First-principles data

Crystal  System  Theory  Remark  Nuclear quadrupole coupling constant C_Q of ²H [MHz]  Asymmetry parameter η of the electric field gradient tensor
InGaZnO₄ quenched into the amorphous state at 270 K ps⁻¹  H atom (of a hydroxyl; nearest O at 0.973 and 1.98 Å; its O has Ga at 1.91 Å (which has 4 O), In at 2.24 Å (5 O), Zn at 2.33 Å (5 O)) at interstitial H (charge -1; as a hydroxyl; nearest metals Ga at 2.5 Å, Zn at 2.6 Å, Ga at 2.6 Å, In at 2.8 Å and Ga at 3.0 Å)  DFT-r2SCAN  such values missed their lab check, which had only other elements; a learned potential made the glass; metals trap two of the electrons, and in HSE06 such forms are almost never as stable as charge +1; includes a lasting rearrangement of the glass  0.266  0.04
amorphous oxide with a metal composition of In:Ga:Zn = 1:1:4  H atom (of a hydroxyl; nearest O at 1.011 and 1.57 Å; its O has Zn at 2.01 Å (which has 4 O), Zn at 2.12 Å (4 O), In at 2.14 Å (5 O)) at interstitial H (charge +1; as a hydroxyl; nearest metals Zn at 2.3 Å, Zn at 2.4 Å, Zn at 2.4 Å, In at 2.5 Å and Zn at 2.6 Å)  HSE06 on r2SCAN geometries  such values missed their lab check, which had only other elements; a learned potential made the glass; includes a lasting rearrangement of the glass  0.165  0.07
amorphous oxide with a metal composition of In:Ga:Zn = 3:1:1  H atom (of a hydroxyl; nearest O at 1.000 and 1.65 Å; its O has Zn at 1.99 Å (which has 4 O), In at 2.13 Å (5 O), Zn at 2.41 Å (5 O)) at interstitial H (charge +1; as a hydroxyl; nearest metals Zn at 2.4 Å, Zn at 2.4 Å, In at 2.6 Å, Zn at 2.8 Å and Zn at 2.9 Å)  HSE06 on r2SCAN geometries  such values missed their lab check, which had only other elements; a learned potential made the glass  0.193  0.04
amorphous In-Zn oxide (In:Zn = 1:5)  H atom (of a hydroxyl; nearest O at 0.996 and 1.63 Å; its O has Zn at 1.95 Å (which has 4 O), In at 2.23 Å (5 O)) at interstitial H (charge -1; as a hydroxyl; nearest metals Zn at 2.4 Å, Zn at 2.5 Å, In at 2.6 Å, Zn at 2.7 Å and In at 2.9 Å)  LAK on r2SCAN geometries  such values missed their lab check, which had only other elements; a learned potential made the glass; it may ionize in a larger cell; metals trap two of the electrons, and in HSE06 such forms are almost never as stable as charge +1  0.197  0.10
amorphous In-Ga oxide (In:Ga = 3:1)  H atom (neighbours In at 1.83 Å (which has 5 O), In at 1.98 Å (4 O); nearest O at 2.32 and 2.54 Å) at an O vacancy holding two H (charge 0; as two H on metals; the missing O was bonded to 3 In; nearest metals In at 1.9 Å, In at 2.1 Å, In at 2.1 Å, In at 3.7 Å and In at 3.7 Å)  HSE06 on r2SCAN geometries  such values missed their lab check, which had only other elements; a learned potential made the glass  0.044  0.52
amorphous-phase In₂O₃  H atom (neighbours In at 1.74 Å (which has 4 O); nearest O at 2.66 and 2.75 Å) at an O vacancy holding two H (charge 0; as two H on metals; the missing O was bonded to 4 In; nearest metals In at 2.1 Å, In at 2.4 Å, In at 2.7 Å, In at 2.8 Å and In at 3.5 Å)  DFT-r2SCAN  such values missed their lab check, which had only other elements; a learned potential made the glass; includes a lasting rearrangement of the glass  0.052  0.24
amorphous oxide with a metal composition of In:Ga:Zn = 2:3:1  H atom (neighbours Ga at 1.78 Å (which has 4 O), In at 1.85 Å (5 O); nearest O at 2.54 and 2.60 Å) at an O vacancy holding two H (charge 0; as two H on metals; the missing O was bonded to 1 In and 2 Ga; nearest metals Ga at 1.8 Å, In at 2.1 Å, Ga at 2.5 Å, Zn at 3.3 Å and Ga at 3.4 Å)  LAK on r2SCAN geometries  such values missed their lab check, which had only other elements; a learned potential made the glass  0.064  0.24
amorphous oxide with a metal composition of In:Ga:Zn = 1:1:2  H atom (neighbours Ga at 1.57 Å (which has 3 O), Zn at 2.10 Å (3 O); nearest O at 2.36 and 2.58 Å) at an O vacancy holding two H (charge 0; as two H on metals; the missing O was bonded to 1 In, 1 Ga and 2 Zn; nearest metals In at 1.9 Å, Zn at 2.4 Å, Zn at 2.4 Å, Ga at 2.7 Å and Zn at 3.4 Å)  LAK on r2SCAN geometries  such values missed their lab check, which had only other elements; a learned potential made the glass; includes a lasting rearrangement of the glass  0.070  0.15
a-Ga-Zn-O (cation ratio Ga:Zn = 1:1)  H atom (neighbours Zn at 1.58 Å (which has 3 O); nearest O at 2.48 and 2.55 Å) at interstitial H (charge -1; as H on metal; nearest metals Zn at 1.6 Å, Ga at 2.2 Å, Ga at 2.4 Å, Ga at 2.9 Å and Ga at 3.0 Å)  DFT-r2SCAN  such values missed their lab check, which had only other elements; a learned potential made the glass; usually not the lowest form at this charge  0.066  0.24
amorphous In-Ga-Zn oxide (In:Ga:Zn = 10:1:1)  H atom (neighbours In at 1.84 Å (which has 5 O), In at 2.12 Å (5 O); nearest O at 2.61 and 2.63 Å) at interstitial H (charge -1; as H on metal; nearest metals In at 1.8 Å, In at 2.1 Å, In at 2.8 Å, In at 2.8 Å and In at 2.8 Å)  DFT-r2SCAN  such values missed their lab check, which had only other elements; a learned potential made the glass; usually not the lowest form at this charge  0.039  0.57
amorphous oxide with a metal composition of In:Ga:Zn = 4:2:3  H atom (neighbours In at 1.83 Å (which has 3 O), In at 2.02 Å (5 O); nearest O at 2.70 and 2.71 Å) at an O vacancy holding one H (charge -1; as H on metal; the missing O was bonded to 2 In and 2 Zn; nearest metals In at 2.1 Å, Zn at 2.2 Å, Zn at 2.3 Å, In at 2.4 Å and In at 2.8 Å)  HSE06 on r2SCAN geometries  such values missed their lab check, which had only other elements; a learned potential made the glass; it may ionize in a larger cell; metals trap two of the electrons, and in HSE06 such forms are almost never as stable as charge +1  0.050  0.56
amorphous oxide with a metal composition of In:Ga:Zn = 2:2:1  H atom (of a hydroxyl; nearest O at 0.986 and 1.70 Å; its O has Zn at 1.99 Å (which has 4 O), In at 2.15 Å (6 O)) at interstitial H (charge +1; as a hydroxyl; nearest metals Zn at 2.3 Å, Zn at 2.5 Å, In at 2.7 Å, Ga at 2.9 Å and Ga at 3.0 Å)  DFT-r2SCAN  such values missed their lab check, which had only other elements; a learned potential made the glass; includes a lasting rearrangement of the glass  0.227  0.01
amorphous In-Ga-Zn oxide (In:Ga:Zn = 5:1:3)  H atom (neighbours Zn at 1.60 Å (which has 3 O), In at 2.05 Å (5 O); nearest O at 2.66 and 2.81 Å) at an O vacancy holding one H (charge +1; as H on metal; the missing O was bonded to 3 In and 1 Zn; nearest metals Zn at 1.8 Å, In at 2.2 Å, In at 2.3 Å, In at 2.5 Å and In at 3.6 Å)  LAK on r2SCAN geometries  such values missed their lab check, which had only other elements; a learned potential made the glass  0.061  0.36
amorphous oxide with a metal composition of In:Ga:Zn = 1:3:2  H atom (of a hydroxyl; nearest O at 0.981 and 1.85 Å; its O has Zn at 1.99 Å (which has 4 O), Ga at 2.10 Å (5 O)) at interstitial H (charge -1; as a hydroxyl; nearest metals Zn at 2.3 Å, Ga at 2.4 Å, Ga at 2.4 Å, In at 2.8 Å and In at 3.2 Å)  LAK on r2SCAN geometries  such values missed their lab check, which had only other elements; a learned potential made the glass; metals trap two of the electrons, and in HSE06 such forms are almost never as stable as charge +1; includes a lasting rearrangement of the glass  0.240  0.09
amorphous In-Ga-Zn oxide (In:Ga:Zn = 5:1:6)  H atom (neighbours In at 2.13 Å (which has 5 O), In at 2.17 Å (4 O), In at 2.17 Å (5 O); nearest O at 2.55 and 2.56 Å) at interstitial H (charge -1; as H on metal; nearest metals In at 2.1 Å, In at 2.2 Å, In at 2.2 Å, In at 2.9 Å and Zn at 2.9 Å)  HSE06 on r2SCAN geometries  such values missed their lab check, which had only other elements; a learned potential made the glass; usually not the lowest form at this charge  -0.014  0.25
a-In-Zn-O (cation ratio In:Zn = 2:1)  H atom (neighbours Zn at 1.61 Å (which has 3 O), Zn at 1.74 Å (4 O); nearest O at 2.57 and 2.63 Å) at interstitial H (charge -1; as H on metal; nearest metals Zn at 1.6 Å, Zn at 1.7 Å, In at 3.0 Å, Zn at 3.3 Å and In at 3.4 Å)  DFT-r2SCAN  such values missed their lab check, which had only other elements; a learned potential made the glass; usually not the lowest form at this charge  0.053  0.61